First-principles data

## PdSnSe4 [C2/m]
rVV10 results
bulk modulus B_0: 46 GPa

## InGaS2Se [Cm], arsenic incorporated on the sulfur sublattice (As_S) (next to 1 Ga and 2 In), 1 in every 12 substituted
DFT-PBEsol results
substitution energy: 1.31 eV

## KMnF4 [P21/c], (010) surface, 11.5 Å film
PBEsol+U results
maximum atom-resolved spin moment: 3.748 μ_B

## MgTl2SiTe4 (100) surface [I-42m], 4.2 Å thick film
DFT-HSE06 results
E_vac − E_CBM: 4.26 eV

## GaF3 [Cmcm]
DD-r2SCANH results
calculated maximum gap around the Fermi energy: 11.95 eV
calculated energy gap between occupied and unoccupied states: 11.95 eV
expt.: GaF3 (R-3c): band gap 9.8 eV

## CuAuSn (110) surface [F-43m], 10.7 Å thick film
HSEsol results
remark: doubtful: it includes the strain energy of another functional's geometry
surface formation energy: 0.93 J m⁻²

## Mn3Si [Fm-3m]
DFT-HSE06 results
DOS within ~0.4 eV of E_F: 0.327 states/eV per atom
spin polarization around the Fermi energy: -88.36 %
maximum atom-resolved spin moment: 1.333 μ_B
expt.: ordered moment 1.72 μB (D0_3, for Mn, 4.2 K, C site)

## PtV2Se6 [C2/m], 2D sheet, 2 layers thick
DFT-r2SCAN results
magnetic moment per atom: 0.25 μ_B/atom